Formula	Space group	System	Method	Remark	Result
Pb5Se4Te	C2/m, #12	neutral point defect V_Se (site 1 of 2), supercell of 30 atoms	AM05	-	calculated electronic gap between occupied and empty levels 0.257 eV
Ga2TeSe	P3m1, #156	neutral point defect V_Se (site 2 of 2), supercell of 32 atoms	PBE+D3(BJ)	-	calculated electronic gap between occupied and empty levels 0.114 eV
gallium arsenide (GaAs)	I-4m2, #119	point defect Si_Ga, -2% equibiaxial strain parallel to (001), Si doping level 12.5%	PBEsol	-	calculated electronic gap between occupied and empty levels 0.000 eV
chalcopyrite CuGaSe2	I-42d, #122	-	WC	-	calculated electronic gap between occupied and empty levels 0.125 eV
hafnium zirconium selenide (Hf2ZrSe6)	C2/m, #12	point defect Te_Se (next to 3 Hf), sublattice concentration 1/36	PBE+D3(BJ)	-	calculated electronic gap between occupied and empty levels 0.149 eV
chalcopyrite CdGeAs2	I-42d, #122	neutral point defect Ge_As, supercell of 32 atoms	r²SCAN	-	calculated electronic gap between occupied and empty levels 0.000 eV
lead cadmium tin telluride (Pb2CdSn3Te6)	P4/mmm, #123	-	r²SCAN	-	calculated electronic gap between occupied and empty levels 0.000 eV
InGaAsSb	R3m	neutral Ga-on-Sb antisite, 28-atom cell	PBE	-	calculated electronic gap between occupied and empty levels 0.000 eV
Co3O4	Fd-3m	-	PBE+U	doubtful: the moment doesn't fit the electron count, so bands are partly filled on this k-mesh	calculated electronic gap between occupied and empty levels 0.000 eV
In2PAs	P2_13, #198	point defect Te_P, 12.5% Te substitution	r²SCAN	-	calculated electronic gap between occupied and empty levels 0.000 eV
GeSi7	R3m, #160	neutral point defect V_Si (site 6 of 7), supercell of 32 atoms	WC	-	calculated electronic gap between occupied and empty levels 0.000 eV
Co8GeSi7	R3, #146	point defect Ru_Co (site 3 of 4), 12.5% Ru substitution	PBEsol	doubtful: the moment doesn't fit the electron count, so bands are partly filled on this k-mesh	calculated electronic gap between occupied and empty levels 0.000 eV
NaS	P31m	neutral Na interstitial, 36-atom cell	PBE	-	calculated electronic gap between occupied and empty levels 0.000 eV
epsilon-GaTe	P-6m2, #187	point defect P_Te (site 1 of 2), sublattice concentration 1/16	rev-vdW-DF2	doubtful: the moment doesn't fit the electron count, so bands are partly filled on this k-mesh	calculated electronic gap between occupied and empty levels 0.000 eV
Cs2Na2PBr	P4mm	Pb substituting for Na, 25% Pb	r²SCAN	-	calculated electronic gap between occupied and empty levels 0.566 eV
Hg4TeS3	P-43m, #215	neutral point defect V_Hg, supercell of 32 atoms	PBEsol	-	calculated electronic gap between occupied and empty levels 0.000 eV
BiSbSe2Te	-	point defect Si_Sb in a sheet, sublattice concentration 1/7	HSE06+D3(BJ)	-	calculated electronic gap between occupied and empty levels 0.554 eV; total spin moment per cell 1 Bohr magnetons; maximum local spin moment 0.170 Bohr magnetons
HgZnSeTe	R3m	neutral Cu interstitial, 28-atom cell	LDA	-	calculated electronic gap between occupied and empty levels 0.000 eV
Ge5Si	P2_1, #4	point defect Bi_Si, sublattice concentration 1/4	r²SCAN	-	calculated electronic gap between occupied and empty levels 0.000 eV
Cr3AlO4Cl4	-	neutral point defect V_Cr (6-fold site) in a sheet, supercell of 24 atoms	r²SCAN	-	calculated electronic gap between occupied and empty levels 0.092 eV
Pb4SnS4Te	Cm, #8	neutral point defect V_Pb (site 1 of 4), supercell of 30 atoms	PBEsol	doubtful	calculated electronic gap between occupied and empty levels 0.000 eV
CdHgSTe	P3m1, #156	-	PBE	-	calculated electronic gap between occupied and empty levels 0.000 eV
CuPt-ordered InGaAs2	R3m	Sn substituting for Ga, 1 in 7	AM05	-	calculated electronic gap between occupied and empty levels 0.000 eV
Ga3PSb2	P3m1, #156	point defect Hg_Ga (site 6 of 6), 5.56% Hg substitution	PBE	-	calculated electronic gap between occupied and empty levels 0.000 eV
TiSiC2	P3m1, #156	neutral point defect V_C (next to 3 Si and 1 Ti), -1.5% biaxial epitaxial strain on (0001) (ordered-phase indexing), 32-atom simulation cell	PBEsol	doubtful: the moment doesn't fit the electron count, so bands are partly filled on this k-mesh	calculated electronic gap between occupied and empty levels 0.000 eV
Ga5PAs2Sb2	Cm, #8	neutral point defect As_Sb (site 1 of 2), supercell of 30 atoms	PBE+D3(BJ)	-	calculated electronic gap between occupied and empty levels 0.000 eV
calcium copper tin selenide (CaCu2SnSe4)	I-4, #82	point defect Co_Cu (site 1 of 2), sublattice concentration 1/8	PW91	-	calculated electronic gap between occupied and empty levels 0.000 eV
lead tin selenide (PbSn4Se5)	I4/mmm, #139	point defect As_Se (next to 4 Pb and 2 Sn), 4% As substitution	PBEsol	-	calculated electronic gap between occupied and empty levels 0.000 eV
indium aluminum antimonide (In2AlSb3)	I-4m2, #119	point defect Ga_Al, sublattice concentration 1/5	PBEsol	-	calculated electronic gap between occupied and empty levels 0.075 eV
Cd2HgS2Se	P3m1	neutral F interstitial, 24-atom cell	PBEsol	-	calculated electronic gap between occupied and empty levels 0.000 eV; calculated largest gap near E_F 0.444 eV
indium gallium nitride (InGaN2)	R3m, #160	point defect Ge_Ga, sublattice concentration 1/7	revPBE	-	calculated electronic gap between occupied and empty levels 0.000 eV
InGa2PAs2	P3m1, #156	point defect Si_Ga (next to 1 As and 3 P), sublattice concentration 1/8	r²SCAN	-	calculated electronic gap between occupied and empty levels 0.000 eV